First-principles data

Ge-I, In_Ge–V_Ge complex, at the measured lattice, charge -2, spin 1/2, about C2h symmetry, nucleus: Ge with 4 Ge at 2.44 to 2.45 Å, 4.13 Å from the atom with the most spin, mean of 4 alike, the higher in isotropic coupling's size of 2 such by HSE06 (remark: probably depends on the cell's size; sensitive to the k-mesh; the isotropic part lacks core polarization) => ⁷³Ge hyperfine principal value A_1 (ordered by increasing magnitude) -2.12 MHz, ⁷³Ge hyperfine principal value A_2 (ordered by magnitude) -2.16 MHz, largest-magnitude principal value of the ⁷³Ge hyperfine tensor -4.97 MHz